DFT results

Crystal, Symmetry, System, Theory, Remark, Result
BiScO3, R3c, -, vdW-DF-C09, doubtful, hole effective mass (harmonic mean over directions) 1.841 mₑ
triclinic Se2S, P1, -, LDA, doubtful, hole effective mass (harmonic mean over directions) 2.007 mₑ
LiAl2TaO6, R-3, -, r2SCAN, -, hole effective mass (harmonic mean over directions) 1.874 mₑ
trigonal Be4Zn2Se5Te, P3m1, -, PBEsol, -, hole effective mass (harmonic mean over directions) 0.373 mₑ
triclinic GeSeTe, P1, -, TASK, doubtful, hole effective mass (harmonic mean over directions) 0.658 mₑ
monoclinic AsS3F, Pc, fixed PS3F cell, SOGGA11, -, hole effective mass (harmonic mean over directions) 0.920 mₑ
tetragonal perovskite SrHfO3, -, +1.5% uniaxial deformation along [110], SCAN+rVV10, doubtful, hole effective mass (harmonic mean over directions) 2.195 mₑ
Ruddlesden-Popper Sr2TiO4, I4/mmm, +0.5% biaxial strain parallel to (001), vdW-DF-cx, -, hole effective mass (harmonic mean over directions) 1.450 mₑ; strain energy per atom 0.454 meV atom⁻¹; direction-averaged in-plane stress σ_ip (positive for tension) 1.369 GPa
rhombohedral Ba6MoW3O18, R3, -, PBEsol, -, hole effective mass (harmonic mean over directions) 4.360 mₑ
InGa5AsSb5, P3m1, -, r2SCAN, doubtful: the gap is so narrow that the bands may be inverted, hole effective mass (harmonic mean over directions) 0.048 mₑ
hexagonal SrNiO3, -, +1.6% biaxial strain parallel to (11-20), r2SCAN, doubtful, hole effective mass (harmonic mean over directions) 3.796 mₑ
rhombohedral KBrI6, R-3m, -, PBEsol, -, hole effective mass (harmonic mean over directions) 1.610 mₑ; Voigt–Reuss–Hill shear modulus 4.27 GPa; E_Hill 11.17 GPa; C11 14.02 GPa; C12 4.97 GPa
CsInZnSe2, Cmme, -, HSE06, doubtful, hole effective mass (harmonic mean over directions) 0.135 mₑ
triclinic C6Al2Cl10N2S4, P-1, pressure: 4.5 GPa, HISS, doubtful, hole effective mass (harmonic mean over directions) 5.384 mₑ
orthorhombic C2N2Te3, Pnma, -, r²SCAN+D4, doubtful, hole effective mass (harmonic mean over directions) 0.847 mₑ
rosiaite (PbSb2O6), -, "+1.5% [1-100] uniaxial strain, lateral dimensions fixed", LDA, -, hole effective mass (harmonic mean over directions) 0.723 mₑ; strain energy per atom 2.301 meV atom⁻¹; uniaxial stress (tension positive) 3.335 GPa